First-principles data

We ran r2SCAN on HfNi2Si2 [I4/mmm] and found that its resistivity ρ at 300 K is 12.1 μΩ·cm.
We ran r2SCAN on Ni2SnSb [P-6m2] (+1.2% biaxial strain in the (0001) plane) and found that its resistivity ρ at 300 K is 7.5 μΩ·cm.
When elemental potassium (K) [Im-3m] (-1% (001) biaxial strain) is calculated with PBEsol, the resistivity ρ at 300 K is 5.8 μΩ·cm. In experiments on unstrained K (bcc, Im-3m), the resistivity is 7.2 μΩ cm (293.15 K).
When TiNbB4 [Pmma] (2 + 2 superlattice) is calculated with PBEsol, the resistivity ρ at 300 K is 8.0 μΩ·cm.
When HfNb2Ti3N6 [P312] is calculated with PBEsol, the resistivity ρ at 300 K is 29.6 μΩ·cm.
When RhCuAl6 [Cmmm] is calculated with r2SCAN, the resistivity ρ at 300 K is 9.4 μΩ·cm.
We ran r2SCAN on Ti4IrAu [P4/mmm] and found that its resistivity ρ at 300 K is 48.3 μΩ·cm.
We ran r2SCAN on LaLiAuAg [R3m] and found that its resistivity ρ at 300 K is 121.6 μΩ·cm.
When LaRuCoAs2 [I-4m2] (in the unit cell of SrRuCoAs2) is calculated with PBEsol, the resistivity ρ at 300 K is 41.8 μΩ·cm.
When Ag3Al [Cmmm] (in the unit cell of Zn3Al) is calculated with PBEsol, the resistivity ρ at 300 K is 4.7 μΩ·cm. Experimentally, unstrained Ag3Al (P4332) has a resistivity of 36.4 μΩ cm (298 K, printed as conductivity).
We ran PBEsol on Ru3CuAl4 [P4/mmm] and found that its resistivity ρ at 300 K is 10.2 μΩ·cm.
When ZrTi3N4 [Pmmm] is calculated with r2SCAN, the resistivity ρ at 300 K is 25.2 μΩ·cm.
We ran r2SCAN on Ag5Cu [Pmmm] and found that its resistivity ρ at 300 K is 2.3 μΩ·cm.
When Y3GaN [Pm-3m] is calculated with PBEsol, the resistivity ρ at 300 K is 25.1 μΩ·cm.
We ran r2SCAN on SrPtAs [I4_1md] (remark: doubtful) and found that its resistivity ρ at 300 K is 42.3 μΩ·cm.
When BaZnGeSi2 [I-4m2] is calculated with r2SCAN, the resistivity ρ at 300 K is 43.5 μΩ·cm.
When TiNi3In2 [P4/mmm] is calculated with PBEsol, the resistivity ρ at 300 K is 23.4 μΩ·cm.
We ran PBEsol on Zr6PtIn [Pm-3] and found that its resistivity ρ at 300 K is 82.7 μΩ·cm.
We ran PBEsol on RuPdNi2Si8 [P4/mmm] and found that its resistivity ρ at 300 K is 17.4 μΩ·cm.
When Zr3InB4 [Pmmm] is calculated with PBEsol, the resistivity ρ at 300 K is 27.7 μΩ·cm.
We ran r2SCAN on Ir3Zn [Cmmm] and found that its resistivity ρ at 300 K is 15.7 μΩ·cm.
We ran PBEsol on Ru2CuAl [P4mm] and found that its resistivity ρ at 300 K is 40.8 μΩ·cm.
When NbPd6Sb [P4/mmm] is calculated with r2SCAN, the resistivity ρ at 300 K is 41.2 μΩ·cm.
When TaMoN2 [P-6] is calculated with r2SCAN, the resistivity ρ at 300 K is 77.9 μΩ·cm.